SnSiO4 in Cmmm, (010) surface, 9.8 Å film | r²SCAN | conduction band minimum below the vacuum level 5.23 eV